When a neutral In vacancy defect in Mg2InVO6 (space group R3, rhombohedral) (simulation box of 40 atoms) is calculated with r²SCAN, the total spin moment ms of the cell is 2.998 μB and the largest local magnetic moment (spin contribution) is 0.655 μB. We ran GGA-PBEsol on a neutral P vacancy defect (site 1 of 2) in Al4P2AsSb (space group I-4, tetragonal) (simulation box of 40 atoms) (remark: doubtful: the moment doesn't fit the electron count, so bands are partly filled on this k-mesh) and found that its total spin moment ms of the cell is 0.556 μB and its largest local magnetic moment (spin contribution) is 0.019 μB. We ran r2SCAN+rVV10 on a Ni dopant on an Ag site (site 2 of 2) in Ag3PSe4 (space group Pmn21, orthorhombic) (site fraction 1/12) and found that its total spin moment ms of the cell is 1 μB and its largest local magnetic moment (spin contribution) is 0.834 μB. When an As dopant on a Po site in rock-salt SrPo (site fraction 1/16) is calculated with GGA-PBEsol (remark: doubtful), the total spin moment ms of the cell is 0.250 μB and the largest local magnetic moment (spin contribution) is 0.120 μB. When a neutral Bi-on-Se antisite (site 5 of 6) in KP2BiSe6 (space group P21) (40-atom cell) is calculated with GGA-PBEsol, the total spin moment ms of the cell is 1 μB and the largest local magnetic moment (spin contribution) is 0.192 μB. When an Ag dopant on a Mo site (site 1 of 2) in beta-MgMoO4 (site fraction 1/4) is calculated with TASK, the total spin moment ms of the cell is 3.001 μB and the largest local magnetic moment (spin contribution) is 0.803 μB. When a K dopant on a Sr site in tetragonal SrTiO3 (space group I4/mcm, tetragonal) (site fraction 1/8) is calculated with GGA-PBEsol (remark: doubtful), the total spin moment ms of the cell is 0.419 μB and the largest local magnetic moment (spin contribution) is 0.025 μB. When a Re dopant on a Mg site in MgSiO3 ilmenite (site fraction 1/14) is calculated with GGA-PBEsol, the total spin moment ms of the cell is 1 μB. When a neutral S antisite on the Hg site in HgZn2S2Te (space group P3m1, trigonal) (simulation box of 24 atoms) is calculated with r2SCAN+D3(BJ)-ATM (remark: doubtful: the moment doesn't fit the electron count, so bands are partly filled on this k-mesh), the total spin moment ms of the cell is 0.699 μB and the largest local magnetic moment (spin contribution) is 0.209 μB. We ran r²SCAN on a Ru dopant on a Ta site (3-fold site) in hexagonal perovskite Ba5Ta4O15 (site fraction 1/4) and found that its total spin moment ms of the cell is 3 μB. We ran HSE on a K dopant on a Sr site in cubic SrFeO3 (site fraction 1/8) (remark: doubtful) and found that its total spin moment ms of the cell is 31 μB. We ran r²SCAN on Nb on a lattice site (site 2 of 3) in open-framework Si (Si24) (site fraction 1/36) and found that its total spin moment ms of the cell is 1 μB and its largest local magnetic moment (spin contribution) is 0.625 μB.